1. SnPt2S6 [P-3m1, No. 164]: HSE06@PBE calculated widest gap near the Fermi level 0.772 eV, calculated gap between filled and empty levels 0.772 eV
2. CsKO [F-43m, No. 216], neutral V(K) defect, simulation box of 48 atoms: GGA-PBEsol calculated widest gap near the Fermi level 1.949 eV, calculated gap between filled and empty levels 0.000 eV
3. In2SeS [P-6m2], under +0.8% of biaxial strain in the (0001) plane: HSE06@PBE calculated widest gap near the Fermi level 1.048 eV, calculated gap between filled and empty levels 1.048 eV
4. MgCdZn2S4 [P3m1, No. 156]: GLLB-SC calculated widest gap near the Fermi level 3.274 eV, calculated gap between filled and empty levels 3.274 eV
5. MgCd2SeTe2 [P3m1], Cl substituting for Se, 1 in 4: GGA-PBE calculated widest gap near the Fermi level 0.422 eV, calculated gap between filled and empty levels 0.000 eV
6. SnHf3O8 [P3m1, No. 156], neutral V(O) defect (site 4 of 4), simulation box of 36 atoms: GGA-PBE calculated widest gap near the Fermi level 3.593 eV, calculated gap between filled and empty levels 3.593 eV
7. lonsdaleite (C) [P63/mmc], As substituting for C, 1 in 48: revPBE+D3(BJ) calculated widest gap near the Fermi level 3.033 eV, calculated gap between filled and empty levels 0.000 eV; vs experiment: undoped C (phase not stated): band gap 5.47 eV (300 K)
8. Ga3P2As [I-4m2]: PBEsol0 calculated widest gap near the Fermi level 2.696 eV, calculated gap between filled and empty levels 2.696 eV